Relaxed structures from a DFT study of these cases:
- the reaction Ga(NH2)* + F* + NH3(g) → Ga(NH2)2* + HF(g) at a top Ga atom (originally bonded to 5 F) on GaF3(01-12) at its fivefold site
- the reaction Ga(NH2)2* + F* → Ga vacancy + GaF(NH2)2(g) at a top Ga atom (originally bonded to 5 F) on GaF3(01-12) at its fivefold site
- the reaction Ga* + 3 F* → Ga vacancy + GaF3(g) at a top Ga atom (originally bonded to 5 F) on GaF3(01-12) at its fivefold site
- the reaction Ga* + 3 F* + 2 NH3(g) → Ga vacancy + GaF(NH2)2(g) + 2 HF(g) at a top Ga atom (originally bonded to 5 F) on GaF3(01-12) at its fivefold site
- the vacancy left by removing a top Ga atom (originally bonded to 5 F) and 3 F on GaF3(01-12) at its fivefold site
- the etch reaction GaF3(s) + 2 NH3(g) → GaF(NH2)2(g) + 2 HF(g) of bulk GaF3 (R-3c)
- a top Ga atom (originally bonded to 5 F) carrying 1 NH2 (the surface has 1 F fewer) on GaF3(01-12) at its fivefold site
- a top Ga atom (originally bonded to 5 F) carrying 2 NH2 (the surface has 2 F fewer) on GaF3(01-12) at its fivefold site

They can include metastable forms and reference structures, such as a clean host or a free molecule. Learned potentials proposed many of the starting structures, and made any amorphous part.

A slab (F142Ga48H4N2), relaxed in r2SCAN+rVV10 with the first 56 atoms held:
196
Lattice="14.2072 0 0 0.9766 14.1736 0 0 0 30" pbc="T T F"
F 6.819 0.623 6
F 13.922 0.623 6
F 3.511 4.167 6.001
F 10.614 4.166 6
F 7.306 7.71 6
F 14.411 7.71 6
F 3.999 11.253 6
F 11.103 11.253 6
F 2.131 0.551 7.268
F 9.235 0.551 7.268
F 4.355 1.89 7.332
F 11.459 1.89 7.331
F 5.927 4.095 7.269
F 13.031 4.095 7.268
F 1.047 5.433 7.332
F 8.151 5.433 7.331
F 2.62 7.638 7.269
F 9.723 7.638 7.268
F 4.843 8.977 7.332
F 11.947 8.977 7.331
F 6.415 11.182 7.269
F 13.519 11.181 7.269
F 1.536 12.52 7.332
F 8.639 12.52 7.331
Ga 0.254 0.226 7.605
Ga 7.357 0.226 7.605
Ga 4.05 3.77 7.606
Ga 11.153 3.77 7.605
Ga 0.742 7.313 7.606
Ga 7.846 7.313 7.605
Ga 4.538 10.857 7.606
Ga 11.642 10.857 7.605
Ga 3.792 0.278 8.02
Ga 10.896 0.278 8.02
Ga 0.484 3.821 8.02
Ga 7.588 3.821 8.02
Ga 4.28 7.365 8.02
Ga 11.384 7.365 8.02
Ga 0.973 10.908 8.02
Ga 8.076 10.908 8.02
F 7.137 2.047 8.249
F 14.241 2.047 8.249
F 2.252 3.317 8.225
F 9.355 3.317 8.225
F 3.829 5.591 8.25
F 10.933 5.591 8.249
F 6.048 6.86 8.226
F 13.151 6.86 8.225
F 7.626 9.134 8.249
F 14.729 9.134 8.25
F 2.74 10.403 8.226
F 9.844 10.403 8.225
F 4.318 12.678 8.249
F 11.421 12.678 8.249
F 6.536 13.947 8.225
F 13.639 13.947 8.225
F 4.571 3.445 9.463
F 11.675 3.441 9.461
F 1.24 7.008 9.489
F 8.369 6.991 9.464
F 5.066 10.536 9.463
F 12.168 10.53 9.466
F 1.753 14.074 9.464
F 8.859 14.076 9.464
F 3.419 0.882 9.709
F 10.523 0.876 9.711
F 7.21 4.423 9.708
F 14.307 4.427 9.705
F 3.909 7.977 9.704
F 11.028 7.96 9.719
F 7.712 11.51 9.711
F 14.819 11.487 9.723
F 2.456 4.426 10.849
F 6.261 7.976 10.847
F 5.774 0.889 10.855
F 12.874 0.882 10.861
F 1.009 2.239 10.86
F 8.116 2.244 10.871
F 9.56 4.423 10.85
F 4.814 5.785 10.861
F 11.913 5.78 10.878
F 13.364 7.973 10.901
F 1.505 9.319 10.92
F 8.613 9.329 10.873
F 2.956 11.513 10.865
F 10.065 11.514 10.862
F 5.306 12.878 10.866
F 12.404 12.867 10.874
Ga 0.472 0.461 11.217
Ga 7.576 0.467 11.214
Ga 4.261 4.016 11.213
Ga 11.364 4.006 11.209
Ga 8.06 7.555 11.217
Ga 4.761 11.1 11.213
Ga 11.868 11.087 11.218
Ga 0.955 7.549 11.274
Ga 4.031 0.477 11.475
Ga 11.134 0.466 11.477
Ga 0.712 4.011 11.462
Ga 7.816 4.018 11.476
Ga 4.514 7.561 11.466
Ga 11.62 7.551 11.501
Ga 1.22 11.095 11.506
Ga 8.322 11.101 11.479
F 2.223 0.055 11.826
F 9.324 0.05 11.827
F 3.729 2.306 11.832
F 10.836 2.295 11.837
F 6.007 3.599 11.827
F 13.112 3.588 11.823
F 7.527 5.846 11.836
F 2.714 7.112 11.803
F 9.806 7.132 11.822
F 4.232 9.39 11.838
F 6.511 10.684 11.823
F 13.61 10.686 11.847
F 0.915 12.928 11.836
F 8.025 12.93 11.839
F 0.418 5.828 11.853
F 11.331 9.385 11.855
F 0.113 1.101 12.985
F 7.216 1.103 12.983
F 10.978 4.635 12.975
F 3.886 4.657 12.983
F 7.693 8.192 12.988
F 11.504 11.726 12.993
F 4.405 11.755 12.977
F 0.582 8.159 13.064
F 11.672 0.115 13.232
F 4.577 0.153 13.228
F 1.26 3.643 13.212
F 8.344 3.68 13.232
F 5.096 7.209 13.204
F 8.881 10.757 13.228
F 12.146 7.202 13.255
F 1.758 10.755 13.256
F 2.955 8.032 14.314
F 4.853 2.465 14.449
F 13.345 4.567 14.442
F 10.06 8.075 14.432
F 6.814 11.675 14.394
F 2.05 13.056 14.414
F 2.491 1.019 14.475
F 9.595 1.026 14.453
F 11.969 2.418 14.454
F 6.265 4.581 14.456
F 1.516 5.956 14.476
F 8.605 5.984 14.5
F 5.35 9.552 14.461
F 13.882 11.62 14.522
F 9.171 13.071 14.473
F 12.474 9.521 14.588
Ga 0.69 0.667 14.67
Ga 7.797 0.694 14.668
Ga 11.538 4.197 14.657
Ga 4.463 4.26 14.673
Ga 8.249 7.787 14.686
Ga 12.073 11.321 14.678
Ga 5.027 11.372 14.652
Ga 1.095 7.813 14.814
Ga 0.981 4.199 15.04
Ga 4.711 7.788 15.024
Ga 4.306 0.711 15.095
Ga 11.396 0.663 15.091
Ga 8.056 4.211 15.1
Ga 8.59 11.309 15.085
Ga 11.848 7.711 15.154
Ga 1.506 11.304 15.153
F 9.895 3.718 15.344
F 6.157 0.249 15.363
F 13.248 0.236 15.361
F 0.525 2.361 15.41
F 7.607 2.363 15.428
F 2.824 3.797 15.388
F 4.315 5.929 15.437
F 6.574 7.394 15.383
F 8.121 9.466 15.434
F 10.429 10.878 15.383
F 3.428 10.994 15.425
F 4.887 13.044 15.434
F 11.912 12.995 15.44
F 11.315 5.832 15.458
N 13.676 7.266 15.736
N 1.344 9.453 15.838
H 13.734 6.269 15.957
H 2.243 9.338 16.317
F 0.512 4.766 16.644
F 4.194 8.381 16.6
H 0.656 9.536 16.583
F 11.052 1.243 16.695
F 3.977 1.307 16.697
F 7.71 4.76 16.715
H 13.669 7.697 16.661
F 11.285 8.309 16.72
F 8.188 11.874 16.682
F 1.187 12.109 16.693

A slab (F142Ga48H4N2), relaxed in r2SCAN+rVV10 with the first 56 atoms held:
196
Lattice="14.2072 0 0 0.9766 14.1736 0 0 0 30" pbc="T T F"
F 6.819 0.623 6
F 13.922 0.623 6
F 3.511 4.167 6.001
F 10.614 4.166 6
F 7.306 7.71 6
F 14.411 7.71 6
F 3.999 11.253 6
F 11.103 11.253 6
F 2.131 0.551 7.268
F 9.235 0.551 7.268
F 4.355 1.89 7.332
F 11.459 1.89 7.331
F 5.927 4.095 7.269
F 13.031 4.095 7.268
F 1.047 5.433 7.332
F 8.151 5.433 7.331
F 2.62 7.638 7.269
F 9.723 7.638 7.268
F 4.843 8.977 7.332
F 11.947 8.977 7.331
F 6.415 11.182 7.269
F 13.519 11.181 7.269
F 1.536 12.52 7.332
F 8.639 12.52 7.331
Ga 0.254 0.226 7.605
Ga 7.357 0.226 7.605
Ga 4.05 3.77 7.606
Ga 11.153 3.77 7.605
Ga 0.742 7.313 7.606
Ga 7.846 7.313 7.605
Ga 4.538 10.857 7.606
Ga 11.642 10.857 7.605
Ga 3.792 0.278 8.02
Ga 10.896 0.278 8.02
Ga 0.484 3.821 8.02
Ga 7.588 3.821 8.02
Ga 4.28 7.365 8.02
Ga 11.384 7.365 8.02
Ga 0.973 10.908 8.02
Ga 8.076 10.908 8.02
F 7.137 2.047 8.249
F 14.241 2.047 8.249
F 2.252 3.317 8.225
F 9.355 3.317 8.225
F 3.829 5.591 8.25
F 10.933 5.591 8.249
F 6.048 6.86 8.226
F 13.151 6.86 8.225
F 7.626 9.134 8.249
F 14.729 9.134 8.25
F 2.74 10.403 8.226
F 9.844 10.403 8.225
F 4.318 12.678 8.249
F 11.421 12.678 8.249
F 6.536 13.947 8.225
F 13.639 13.947 8.225
F 4.574 3.429 9.456
F 11.681 3.455 9.466
F 1.24 7.011 9.496
F 8.375 6.987 9.469
F 12.162 10.534 9.464
F 5.023 10.564 9.506
F 1.75 14.084 9.463
F 8.856 14.077 9.464
F 3.419 0.86 9.717
F 10.518 0.89 9.706
F 7.22 4.423 9.71
F 14.311 4.44 9.702
F 3.873 7.976 9.683
F 11.051 7.954 9.728
F 7.711 11.499 9.712
F 14.809 11.52 9.703
F 1.01 2.256 10.845
F 4.815 5.757 10.821
F 10.047 11.509 10.841
F 5.764 0.877 10.859
F 12.863 0.912 10.85
F 8.12 2.239 10.869
F 2.467 4.431 10.85
F 9.572 4.437 10.854
F 11.932 5.798 10.893
F 6.267 7.947 10.855
F 1.494 9.332 10.904
F 8.623 9.305 10.885
F 2.957 11.534 10.918
F 5.292 12.855 10.936
F 12.393 12.886 10.867
F 13.39 7.997 10.966
Ga 0.46 0.484 11.211
Ga 7.565 0.459 11.217
Ga 4.268 3.989 11.205
Ga 11.374 4.022 11.215
Ga 8.08 7.542 11.227
Ga 11.846 11.105 11.213
Ga 0.981 7.56 11.281
Ga 4.75 11.083 11.324
Ga 4.517 7.534 11.394
Ga 4.02 0.455 11.49
Ga 11.126 0.483 11.475
Ga 0.719 4.024 11.455
Ga 7.831 4.006 11.476
Ga 11.633 7.566 11.521
Ga 1.194 11.128 11.464
Ga 8.31 11.089 11.486
F 2.2 0.073 11.838
F 9.319 0.062 11.826
F 3.729 2.293 11.831
F 10.835 2.317 11.838
F 6.019 3.587 11.816
F 13.121 3.608 11.833
F 7.538 5.835 11.842
F 2.734 7.098 11.817
F 9.823 7.128 11.848
F 4.187 9.329 11.8
F 6.522 10.615 11.8
F 13.589 10.694 11.809
F 8.017 12.921 11.835
F 15.085 12.963 11.815
F 0.429 5.841 11.856
F 11.32 9.393 11.855
F 7.206 1.114 12.979
F 0.088 1.162 12.971
F 3.901 4.607 12.988
F 11.006 4.674 12.986
F 7.663 8.147 13.014
F 11.457 11.759 12.969
F 0.805 8.152 13.12
F 4.486 11.61 13.123
F 4.561 0.14 13.238
F 11.663 0.155 13.236
F 1.271 3.651 13.206
F 8.398 3.687 13.229
F 4.963 7.03 13.157
F 8.876 10.723 13.221
F 1.708 10.819 13.199
F 12.215 7.236 13.275
F 5.15 9.346 14.19
F 6.304 4.541 14.367
F 1.621 5.972 14.392
F 10.101 8.073 14.423
F 6.796 11.592 14.379
F 13.808 11.777 14.355
F 9.155 13.069 14.397
F 2.018 13.15 14.402
F 9.578 1.037 14.464
F 2.477 1.086 14.468
F 4.892 2.394 14.469
F 11.966 2.47 14.451
F 13.392 4.615 14.481
F 12.447 9.578 14.542
F 8.586 6.011 14.561
Ga 7.774 0.67 14.664
Ga 0.677 0.764 14.656
Ga 4.52 4.169 14.654
Ga 11.57 4.249 14.668
Ga 8.297 7.818 14.7
Ga 12.032 11.375 14.661
Ga 4.777 7.686 14.894
Ga 1.197 7.788 14.896
Ga 5.03 11.19 14.942
Ga 1.028 4.246 15.022
Ga 1.389 11.435 15.028
Ga 4.274 0.616 15.106
Ga 11.381 0.701 15.092
Ga 8.067 4.191 15.094
Ga 8.533 11.331 15.079
Ga 11.929 7.777 15.154
F 0.887 9.628 15.347
F 3.168 10.865 15.29
F 6.144 0.206 15.369
F 13.247 0.314 15.367
F 7.61 2.349 15.421
F 0.523 2.443 15.437
F 2.862 3.802 15.376
F 9.917 3.794 15.37
F 6.547 7.44 15.421
F 10.401 10.906 15.357
F 4.76 13.004 15.403
F 4.464 5.837 15.484
F 11.406 5.889 15.472
F 8.147 9.457 15.473
F 11.889 13.04 15.457
N 3.037 8.032 15.678
N 13.778 7.388 15.823
H 3.053 9.004 15.999
H 13.819 6.428 16.178
H 3.02 7.444 16.514
F 5.42 10.393 16.472
F 0.685 4.908 16.628
F 1.013 12.014 16.636
F 3.952 1.276 16.688
F 11.058 1.315 16.689
F 7.62 4.729 16.691
H 13.754 7.976 16.657
F 11.324 8.337 16.713
F 8.28 11.975 16.674

A slab (F142Ga48H4N2), relaxed in r2SCAN+rVV10 with the first 56 atoms held:
196
Lattice="14.2072 0 0 0.9766 14.1736 0 0 0 30" pbc="T T F"
F 6.819 0.623 6
F 13.922 0.623 6
F 3.511 4.167 6.001
F 10.614 4.166 6
F 7.306 7.71 6
F 14.411 7.71 6
F 3.999 11.253 6
F 11.103 11.253 6
F 2.131 0.551 7.268
F 9.235 0.551 7.268
F 4.355 1.89 7.332
F 11.459 1.89 7.331
F 5.927 4.095 7.269
F 13.031 4.095 7.268
F 1.047 5.433 7.332
F 8.151 5.433 7.331
F 2.62 7.638 7.269
F 9.723 7.638 7.268
F 4.843 8.977 7.332
F 11.947 8.977 7.331
F 6.415 11.182 7.269
F 13.519 11.181 7.269
F 1.536 12.52 7.332
F 8.639 12.52 7.331
Ga 0.254 0.226 7.605
Ga 7.357 0.226 7.605
Ga 4.05 3.77 7.606
Ga 11.153 3.77 7.605
Ga 0.742 7.313 7.606
Ga 7.846 7.313 7.605
Ga 4.538 10.857 7.606
Ga 11.642 10.857 7.605
Ga 3.792 0.278 8.02
Ga 10.896 0.278 8.02
Ga 0.484 3.821 8.02
Ga 7.588 3.821 8.02
Ga 4.28 7.365 8.02
Ga 11.384 7.365 8.02
Ga 0.973 10.908 8.02
Ga 8.076 10.908 8.02
F 7.137 2.047 8.249
F 14.241 2.047 8.249
F 2.252 3.317 8.225
F 9.355 3.317 8.225
F 3.829 5.591 8.25
F 10.933 5.591 8.249
F 6.048 6.86 8.226
F 13.151 6.86 8.225
F 7.626 9.134 8.249
F 14.729 9.134 8.25
F 2.74 10.403 8.226
F 9.844 10.403 8.225
F 4.318 12.678 8.249
F 11.421 12.678 8.249
F 6.536 13.947 8.225
F 13.639 13.947 8.225
F 4.568 3.442 9.47
F 11.682 3.45 9.464
F 1.238 7.007 9.488
F 8.364 6.988 9.472
F 12.159 10.532 9.464
F 5.039 10.569 9.483
F 1.752 14.084 9.464
F 8.856 14.075 9.466
F 3.425 0.865 9.719
F 10.52 0.886 9.708
F 7.224 4.42 9.713
F 14.316 4.435 9.704
F 3.89 7.928 9.698
F 11.044 7.956 9.725
F 7.715 11.505 9.711
F 14.79 11.529 9.696
F 1.014 2.254 10.85
F 10.044 11.505 10.85
F 5.769 0.876 10.872
F 12.867 0.909 10.856
F 8.127 2.232 10.873
F 2.473 4.431 10.871
F 9.574 4.43 10.852
F 4.825 5.762 10.88
F 11.93 5.793 10.886
F 6.255 7.955 10.905
F 13.382 7.998 10.944
F 1.475 9.338 10.883
F 8.613 9.307 10.884
F 2.942 11.567 10.873
F 5.298 12.87 10.915
F 12.391 12.881 10.87
Ga 0.466 0.483 11.212
Ga 7.571 0.456 11.219
Ga 4.275 3.993 11.232
Ga 11.377 4.017 11.213
Ga 8.073 7.539 11.228
Ga 11.845 11.1 11.212
Ga 0.97 7.561 11.267
Ga 4.733 11.1 11.281
Ga 1.194 11.131 11.447
Ga 4.023 0.46 11.497
Ga 11.129 0.48 11.476
Ga 0.722 4.025 11.459
Ga 7.835 4.001 11.479
Ga 4.504 7.541 11.455
Ga 11.633 7.561 11.515
Ga 8.304 11.087 11.485
F 4.107 9.363 11.689
F 2.206 0.073 11.846
F 9.323 0.055 11.831
F 3.736 2.289 11.849
F 10.838 2.311 11.841
F 6.03 3.57 11.818
F 13.122 3.601 11.829
F 0.415 5.841 11.847
F 2.709 7.098 11.817
F 9.824 7.124 11.837
F 6.506 10.643 11.792
F 13.59 10.698 11.813
F 8.022 12.919 11.847
F 15.087 12.964 11.818
F 7.545 5.831 11.851
F 11.321 9.389 11.857
F 7.209 1.101 12.99
F 0.099 1.152 12.979
F 3.917 4.584 13.022
F 11.007 4.668 12.983
F 7.696 8.157 13.013
F 11.452 11.753 12.972
F 0.781 8.165 13.099
F 4.457 11.677 13.068
F 11.67 0.144 13.237
F 1.27 3.638 13.207
F 8.414 3.669 13.227
F 4.874 7.095 13.243
F 8.866 10.727 13.231
F 1.732 10.821 13.18
F 4.564 0.147 13.262
F 12.236 7.227 13.261
F 5.171 9.414 13.85
F 13.823 11.785 14.329
F 6.327 4.519 14.357
F 1.595 5.964 14.362
F 10.137 8.07 14.382
F 9.139 13.046 14.437
F 2.032 13.139 14.409
F 2.491 1.045 14.505
F 9.582 1.006 14.464
F 11.97 2.455 14.453
F 13.389 4.598 14.465
F 12.468 9.577 14.538
F 6.784 11.464 14.465
F 4.856 2.419 14.626
F 8.627 5.992 14.555
Ga 7.777 0.663 14.671
Ga 0.684 0.757 14.665
Ga 4.531 4.233 14.716
Ga 11.571 4.238 14.664
Ga 8.342 7.794 14.684
Ga 12.054 11.369 14.653
Ga 4.997 11.083 14.827
Ga 1.199 7.78 14.862
Ga 1.025 4.247 15.019
Ga 4.839 7.967 14.977
Ga 1.39 11.427 15.004
Ga 4.278 0.563 15.134
Ga 11.39 0.691 15.092
Ga 8.072 4.179 15.089
Ga 11.945 7.764 15.14
Ga 8.573 11.293 15.1
F 0.9 9.627 15.32
F 3.186 10.851 15.28
F 6.15 0.19 15.383
F 13.256 0.301 15.375
F 7.627 2.334 15.435
F 0.535 2.435 15.44
F 2.847 3.843 15.405
F 9.925 3.777 15.371
F 6.585 7.454 15.36
F 10.429 10.899 15.374
F 4.849 12.865 15.424
F 4.517 5.874 15.538
F 11.413 5.88 15.463
F 8.215 9.419 15.5
F 11.908 13.025 15.46
N 3.011 7.989 15.672
N 13.787 7.392 15.808
F 5.23 9.696 16.144
H 13.833 6.434 16.172
H 2.955 8.867 16.19
H 3.044 7.235 16.361
F 0.648 4.915 16.618
H 13.769 7.988 16.637
F 1.024 11.977 16.626
F 11.059 1.293 16.692
F 7.645 4.726 16.69
F 11.313 8.322 16.691
F 8.244 11.896 16.7
F 3.912 1.067 16.759

A slab (F142Ga48H4N2), relaxed in r2SCAN+rVV10 with the first 56 atoms held:
196
Lattice="14.2072 0 0 0.9766 14.1736 0 0 0 30" pbc="T T F"
F 6.819 0.623 6
F 13.922 0.623 6
F 3.511 4.167 6.001
F 10.614 4.166 6
F 7.306 7.71 6
F 14.411 7.71 6
F 3.999 11.253 6
F 11.103 11.253 6
F 2.131 0.551 7.268
F 9.235 0.551 7.268
F 4.355 1.89 7.332
F 11.459 1.89 7.331
F 5.927 4.095 7.269
F 13.031 4.095 7.268
F 1.047 5.433 7.332
F 8.151 5.433 7.331
F 2.62 7.638 7.269
F 9.723 7.638 7.268
F 4.843 8.977 7.332
F 11.947 8.977 7.331
F 6.415 11.182 7.269
F 13.519 11.181 7.269
F 1.536 12.52 7.332
F 8.639 12.52 7.331
Ga 0.254 0.226 7.605
Ga 7.357 0.226 7.605
Ga 4.05 3.77 7.606
Ga 11.153 3.77 7.605
Ga 0.742 7.313 7.606
Ga 7.846 7.313 7.605
Ga 4.538 10.857 7.606
Ga 11.642 10.857 7.605
Ga 3.792 0.278 8.02
Ga 10.896 0.278 8.02
Ga 0.484 3.821 8.02
Ga 7.588 3.821 8.02
Ga 4.28 7.365 8.02
Ga 11.384 7.365 8.02
Ga 0.973 10.908 8.02
Ga 8.076 10.908 8.02
F 7.137 2.047 8.249
F 14.241 2.047 8.249
F 2.252 3.317 8.225
F 9.355 3.317 8.225
F 3.829 5.591 8.25
F 10.933 5.591 8.249
F 6.048 6.86 8.226
F 13.151 6.86 8.225
F 7.626 9.134 8.249
F 14.729 9.134 8.25
F 2.74 10.403 8.226
F 9.844 10.403 8.225
F 4.318 12.678 8.249
F 11.421 12.678 8.249
F 6.536 13.947 8.225
F 13.639 13.947 8.225
F 4.587 3.424 9.45
F 11.675 3.449 9.467
F 1.212 7.03 9.507
F 8.371 6.995 9.473
F 5.07 10.537 9.457
F 12.159 10.538 9.47
F 1.753 14.071 9.459
F 8.855 14.074 9.466
F 3.417 0.871 9.712
F 10.517 0.881 9.71
F 7.226 4.418 9.714
F 14.305 4.422 9.702
F 3.922 7.989 9.696
F 11.035 7.954 9.725
F 7.702 11.507 9.712
F 14.806 11.495 9.715
F 1.016 2.234 10.842
F 2.472 4.399 10.828
F 4.846 5.763 10.836
F 5.767 0.873 10.864
F 12.867 0.894 10.851
F 8.121 2.236 10.873
F 9.575 4.429 10.867
F 11.921 5.791 10.897
F 6.269 7.958 10.858
F 13.364 7.987 10.944
F 8.604 9.326 10.889
F 2.953 11.512 10.854
F 10.047 11.518 10.858
F 5.29 12.863 10.887
F 12.394 12.879 10.879
F 1.509 9.321 10.96
Ga 0.463 0.47 11.206
Ga 7.574 0.463 11.216
Ga 4.277 4.002 11.189
Ga 11.381 4.015 11.22
Ga 8.066 7.547 11.236
Ga 4.751 11.085 11.208
Ga 11.851 11.098 11.222
Ga 0.956 7.544 11.33
Ga 4.512 7.536 11.449
Ga 4.021 0.465 11.479
Ga 11.128 0.479 11.477
Ga 0.724 4.005 11.451
Ga 7.834 4.01 11.485
Ga 11.623 7.565 11.519
Ga 1.201 11.106 11.483
Ga 8.309 11.099 11.48
F 2.732 7.02 11.716
F 2.209 0.057 11.831
F 9.321 0.056 11.833
F 3.744 2.293 11.835
F 10.837 2.306 11.843
F 6.022 3.581 11.819
F 13.123 3.576 11.825
F 7.538 5.834 11.85
F 9.812 7.142 11.848
F 4.266 9.371 11.818
F 6.501 10.686 11.829
F 13.594 10.698 11.839
F 0.898 12.947 11.818
F 8.02 12.929 11.844
F 0.41 5.799 11.851
F 11.309 9.399 11.855
F 0.094 1.136 12.972
F 7.201 1.101 12.988
F 3.91 4.632 12.958
F 11.02 4.658 12.995
F 7.69 8.186 13.014
F 4.371 11.686 13.002
F 11.455 11.756 12.985
F 0.64 8.058 13.118
F 4.545 0.09 13.236
F 11.672 0.147 13.239
F 1.291 3.617 13.195
F 8.388 3.655 13.235
F 5.1 7.175 13.191
F 8.833 10.758 13.245
F 1.754 10.873 13.232
F 12.133 7.232 13.289
F 3.011 8.33 13.868
F 9.583 1.023 14.447
F 4.901 2.383 14.404
F 6.305 4.498 14.42
F 1.715 5.934 14.386
F 6.716 11.607 14.429
F 13.821 11.757 14.412
F 2.489 1.068 14.451
F 11.985 2.463 14.473
F 13.427 4.6 14.453
F 8.528 5.979 14.505
F 12.435 9.579 14.519
F 2.05 13.15 14.45
F 9.128 13.062 14.472
Ga 4.511 4.167 14.616
F 10.029 8.018 14.606
Ga 7.782 0.685 14.67
Ga 0.678 0.768 14.662
Ga 11.606 4.255 14.675
Ga 8.197 7.779 14.73
Ga 4.916 11.357 14.704
Ga 12.029 11.361 14.674
F 5.224 9.529 14.832
Ga 4.502 7.731 14.947
Ga 1.427 7.799 14.898
Ga 1.061 4.253 15.005
Ga 4.287 0.677 15.084
Ga 11.386 0.697 15.089
Ga 8.088 4.192 15.103
Ga 8.534 11.301 15.09
Ga 1.404 11.433 15.067
Ga 12.016 7.761 15.172
F 6.137 0.228 15.366
F 13.25 0.299 15.372
F 0.539 2.435 15.437
F 2.882 3.725 15.355
F 9.943 3.799 15.358
F 4.387 5.824 15.394
F 6.445 7.434 15.388
F 1.042 9.634 15.377
F 10.387 10.908 15.39
F 3.273 10.984 15.45
F 7.635 2.344 15.455
F 11.477 5.876 15.514
F 8.062 9.466 15.465
F 4.808 13.026 15.472
F 11.883 13.031 15.454
N 13.902 7.41 15.75
H 13.943 6.455 16.117
N 3.026 7.826 16.249
F 0.716 4.876 16.623
H 13.886 7.989 16.592
F 3.949 1.281 16.683
F 11.037 1.282 16.691
F 7.706 4.743 16.714
F 11.493 8.365 16.745
H 2.975 8.713 16.745
F 8.127 11.883 16.682
F 1.062 12.022 16.68
H 3.053 7.088 16.946
